First-principles data

P212121 KAs (010) with an Imma Zn2SnO4 (001) [spinel (100)] overlayer by r2SCAN+rVV10 -> shortest nearest-neighbor distance across the interface 2.49 Å
P4/nmm BiOF (001)/Fd-3m Si (110) heterojunction, coincidence cell 4 by r2SCAN+rVV10 with HSE06 band edges -> ΔE_v (BiOF relative to Si) -3.05 eV, ΔE_c (BiOF relative to Si) 0.0350 eV
bilayer with WTe2 on top of PtTeS by r2SCAN+rVV10 (remark: unreliable, as it has next to no gap) -> interface binding energy 17.4 meV/Å^2, interlayer separation 3.46 Å, interface dipole barrier -0.539 eV
P-3m1 CaMg2Sb2 (0001) with a Pm-3m CsPbCl3 (100) overlayer by r2SCAN+rVV10 -> separation work 0.680 J m-2, shortest nearest-neighbor distance across the interface 2.44 Å, potential step due to the interface dipole -0.181 eV
Fm-3m TaC (100) with an I4/mcm Mo5Si3 (100) overlayer by r2SCAN+rVV10 -> separation work 3.34 J m-2, shortest nearest-neighbor distance across the interface 2.05 Å, Φ(Mo5Si3) − Φ(TaC) 0.528 eV
P4/nmm BaZrN2 (001) with a P4/nmm LaCuOS (001) overlayer, coincidence cell 2 by r2SCAN+rVV10 -> separation work 1.65 J m-2, shortest nearest-neighbor distance across the interface 1.76 Å, potential step due to the interface dipole 2.71 eV
P42/nmc HfO2 (100) with a Fm-3m Cs2TeCl6 (110) overlayer, coincidence cell 3 by r2SCAN+rVV10 -> separation work 0.402 J m-2, shortest nearest-neighbor distance across the interface 2.65 Å, potential step due to the interface dipole 0.120 eV
AlAs/AlAsSb (37.5% Sb) interface on AlAs0.8125Sb0.1875(001) by HSE06 + SOC -> ΔE_c (AlAs0.625Sb0.375 relative to AlAs) 0.129 eV, ΔE_v (AlAs relative to AlAs0.625Sb0.375) -0.530 eV, calculated energy gap of AlAs 1.84 eV, calculated energy gap of AlAs0.625Sb0.375 1.44 eV
amorphous Al2O3–LuMo interface by DFT (r2SCAN) (remark: a learned potential made the glass) -> vacuum work function of the electrode cleaved from the insulator 3.08 eV, rigid work of separation 3.10 J m-2
P63/mmc MoTe2 (0001) with a P-3m1 CaMg2N2 (0001) overlayer by r2SCAN+rVV10 -> separation work 0.572 J m-2, shortest nearest-neighbor distance across the interface 3.04 Å, potential step due to the interface dipole -0.749 eV
Im-3m Ta (110)/P42/nmc HfO2 (101) Schottky contact, coincidence cell 2 by r2SCAN+rVV10 with HSE06 band edges (remark: this method failed a lab check: a barrier's change between two metals on one substrate) -> n-type Schottky barrier height 1.95 eV, p-type Schottky barrier height 4.36 eV
HfS2 monolayer supported on V (110) by r2SCAN+rVV10 (remark: the sheet didn't stay whole) -> unrelaxed W_sep 2.96 J m-2, interface distance d 1.76 Å, work function Φ of the contact 4.96 eV, vacuum level with the sheet relative to that without it 0.100 eV
Fm-3m Ba2MgWO6 (111)/Cmcm Ta3N5 (110) heterojunction by r2SCAN+rVV10 with HSE06 band edges -> ΔE_v (Ba2MgWO6 relative to Ta3N5) -1.71 eV, ΔE_c (Ba2MgWO6 relative to Ta3N5) 0.339 eV
Fm-3m Au(111) on F-43m ZnTe(110) by r2SCAN+rVV10 (remark: this method failed a lab check: work of separation) -> separation work 0.870 J m-2
P-4m2 HgCdTe2 (100) [zincblende (110)] with a F-43m CdS (110) overlayer by r2SCAN+rVV10 -> separation work 0.279 J m-2, shortest nearest-neighbor distance across the interface 2.54 Å, potential step due to the interface dipole 0.554 eV
P63/mmc VP(10-10) on Fm-3m Ag(100) by r2SCAN+rVV10 -> separation work 1.79 J m-2, shortest nearest-neighbor distance across the interface 2.54 Å, Φ(VP) − Φ(Ag) 0.497 eV
Im-3m Na(110) on I4/mmm TaNi2(112), fit 4 by r2SCAN+rVV10 -> separation work 1.68 J m-2, shortest nearest-neighbor distance across the interface 2.74 Å, Φ(Na) − Φ(TaNi2) -1.53 eV
zircon-type O4PSc (No. 141), (100) surface by DFT (r2SCAN) -> surface energy γ 0.75 J m-2
R-3m Ca2Pt3O8 (0001) with a P63mc AlN (0001)A overlayer by r2SCAN+rVV10 -> separation work 2.56 J m-2, shortest nearest-neighbor distance across the interface 1.87 Å, potential step due to the interface dipole 2.15 eV
I41/amd TbAsO4(100) on I-42d CuAlS2(101) by r2SCAN+rVV10 -> separation work 0.629 J m-2, shortest nearest-neighbor distance across the interface 1.82 Å, potential step due to the interface dipole -1.31 eV
BiOI monolayer supported on PtTe2 by r2SCAN+rVV10 -> unrelaxed W_sep 0.231 J m-2, interface distance d 3.66 Å, work function Φ of the contact 4.40 eV, vacuum level with the sheet relative to that without it 0.126 eV
Rh (001)/brookite-structured TiO2 (110) by r2SCAN+rVV10 with HSE06 band edges -> n-type Schottky barrier height 0.532 eV [experiment: Rh on TiO2 (rutile): Schottky barrier for electrons = 0.6 eV (n-type, in air)]
amorphous Al0.9Ho0.1O1.5 on GaN by DFT (r2SCAN) (remark: a learned potential made the glass) -> density ρ of the insulating film 3.61 g/cm³, ion-clamped dielectric constant of the insulator 2.78
Si (001) covered by NbN by r2SCAN with HSE06 band edges (remark: this method failed a lab check: a barrier's change between two nitrides or other such compounds on Si or Ge) -> n-type Schottky barrier height 0.803 eV, p-type Schottky barrier height 0.316 eV
R-3m RbSmO2 (10-11) with a P63/mmc InGaO3 (10-12) overlayer by r2SCAN+rVV10 -> separation work 1.17 J m-2, shortest nearest-neighbor distance across the interface 1.90 Å, potential step due to the interface dipole 3.51 eV
P63mc AlN (10-10)/Pna21 ZnSiN2 (100) heterojunction by r2SCAN+rVV10 with HSE06 band edges -> ΔE_v (AlN relative to ZnSiN2) -0.496 eV, ΔE_c (AlN relative to ZnSiN2) 0.268 eV
Ag (111)/tetragonal zirconia-structured HfO2 (001) by r2SCAN+rVV10 with HSE06 band edges -> n-type Schottky barrier height 1.50 eV
Fm-3m Cu (100)/P4/nmm Bi2OS2 (001) Schottky contact by r2SCAN+rVV10 with HSE06 band edges (remark: this method failed a lab check: a barrier's change between two metals on one substrate) -> p-type Schottky barrier height 1.35 eV
Fm-3m Ag(110) on P-43m Cu3NbS4(110), fit 3 by r2SCAN+rVV10 (remark: this method failed a lab check: work of separation) -> separation work 0.962 J m-2
N6Sc8Zr (No. 148) by DFT (r2SCAN) -> atomic volume 14.2 Å³/atom
I-42d CuGaSe2 (101) with a Pnnm CaCl2 (010) overlayer by r2SCAN+rVV10 -> separation work 0.455 J m-2, shortest nearest-neighbor distance across the interface 2.29 Å, potential step due to the interface dipole 0.478 eV
Cu (111)/Na2O (111) by r2SCAN+rVV10 -> interface spacing 2.82 Å